First-principles data

At the DFT-r2SCAN level, Ba3FeRuZnO9 [P3m1] (remark: not the ground state) shows an E_form of -2.14 eV per atom.

According to DFT-HSE06, BaMo3Se3 [P63/m] (remark: doubtful: it includes the strain energy of another functional's geometry) has an E_form of -0.96 eV per atom.

At the DFT-PBEsol level, Sc4SnGeN [Cmcm] shows an E_form of -1.14 eV per atom.

According to r2SCAN+rVV10, Hf3Cr2N5 [I4/mmm] has an E_form of -1.53 eV per atom.

According to DFT (LDA), NaCdSbS3 [C2/c] (remark: doubtful: it includes the strain energy of another functional's geometry) has an E_form of -0.73 eV per atom.

According to DFT-HSE06, CaTi2Ir3 [P4/mmm] (remark: doubtful: it includes the strain energy of another functional's geometry) has an E_form of -0.87 eV per atom.

At the DFT-PBEsol level, Ta10CoIr [C2/m] (remark: doubtful: it relaxed to a cell whose proportions differ from the given one's by over 8%) shows an E_form of -0.14 eV per atom.

According to PET-MAD-S 1.6 (machine-learned potential), Ba2CdP2 [Cmc21] has an E_form of -1.11 eV per atom.

At the r2SCAN+D3(BJ)-ATM level, InGeS3 [P-31m] shows an E_form of -0.63 eV per atom.

At the optB86b-vdW level, In3PAs2 [P-3m1] (remark: doubtful: it includes the strain energy of another functional's geometry) shows an E_form of -0.04 eV per atom.

According to DFT-PBEsol, Cr2TiHf2N5 [Imm2] has an E_form of -1.40 eV per atom.

At the PET-OMat-S (machine-learned potential) level, ZrSe2 [R-3m] (remark: doubtful: it includes the strain energy of another functional's geometry) shows an E_form of -1.35 eV per atom.

According to rev-vdW-DF2, Cd2HgS3 [Cmc21] (remark: doubtful: it includes the strain energy of another functional's geometry) has an E_form of -0.52 eV per atom.

At the DFT-HSE06 level, ScZr2N3 [P-3m1] (remark: doubtful: it includes the strain energy of another functional's geometry) shows an E_form of -1.95 eV per atom.

According to SevenNet-l3i5 (machine-learned potential), Ag2In2SO3 [Pm] (remark: doubtful: the cell's symmetry or starting geometry may have kept it from a lower structure) has an E_form of -0.82 eV per atom.

According to DFT (LDA), SrCa2Te3 [Immm] (remark: doubtful: it includes the strain energy of another functional's geometry) has an E_form of -1.70 eV per atom.

According to DFT-r2SCAN, TaTi2O6 [P42/mnm] has an E_form of -3.22 eV per atom.

According to DFT-HSE06, Zr6N6TeS2 [P-31m] has an E_form of -1.73 eV per atom.

At the DFT-PBEsol level, BaCaHgBi2 [Cmc21] shows an E_form of -0.76 eV per atom.

At the rVV10 level, an isolated sheet of ScInS3 [P21/m] (1-layer-thick film) shows an E_form of -1.26 eV per atom.

According to DFT-r2SCAN, WCrB [Pnma] has an E_form of -0.29 eV per atom.

At the DFT-PBEsol level, ZrNiCuAl [F-43m] shows an E_form of -0.52 eV per atom.

At the PET-OMat-S (machine-learned potential) level, Ti3Te [Pm-3n] shows an E_form of -0.36 eV per atom.

According to DFT (LDA), W2Mo3N5 [P-6m2] (remark: doubtful: it includes the strain energy of another functional's geometry) has an E_form of -0.65 eV per atom.